Calculated properties

Formula, System, Theory, Remark, High-frequency dielectric constant along a, High-frequency dielectric constant along b, Optical dielectric constant along the c axis
anatase TiO2 with 2 Y for Ti and 1 O vacancy in 8 formula units, "lowest arrangement found, stress-free, space group P1, the ideal anatase cell's axes a ≤ b", DFT-PBEsol, the same calculation in PBEsol on the r2SCAN+rVV10 structure missed its lab check; the anatase cell is probably only metastable; the anatase cell is partly reconstructed, 5.18, 4.99, 5.16
rutile TiO2, "(111) film at +3% biaxial strain, space group Cc, the ideal rutile cell's axes a ≤ b", PBEsol on r²SCAN+rVV10 geometries, this method missed its lab check, 6.80, 6.80, 8.55
rock-salt MgO, "(111) film clamped to the lattice of TiN, space group R-3m, pseudocubic axes a ≤ b ≤ c", DFT (LDA), the same calculation in PBEsol on the r2SCAN+rVV10 structure missed its lab check; functionals give different space groups, 3.11, 3.11, 3.11
rutile TiO2 with 1 Sn for Ti in 8 formula units, "(101) film clamped to the lattice of IrO2, space group P-1, the ideal rutile cell's axes", DFT (LDA), the same calculation in PBEsol on the r2SCAN+rVV10 structure missed its lab check; for one orientation of the dopants, 7.11, 6.86, 8.09